Task: estimate the r2SCAN result for Ca2NiSn2 [C2/m].
Answer: shear modulus G 31.3 GPa, modulus of elasticity 79.2 GPa, Poisson coefficient 0.26, mass per unit volume 5.08 g/cc, K 55.9 GPa and universal anisotropic index 0.16